Computed values

NTiV(1 0 0) (space group P2_1/c, monoclinic), 10.0 Å thick layer / PBEsol+DMFT / highest long-lived on-site d-electron moment in the paramagnetic (PM) phase 0.231 μ_B / largest instantaneous d-shell magnetic moment 1.828 μ_B / ratio of the quasiparticle effective mass to the band mass 1.244
AlBa2Ga3O8 (space group P3, trigonal) / DFT (PBEsol) (remark: doubtful) / hole eff. mass (directional harmonic avg.) 2.333 m_e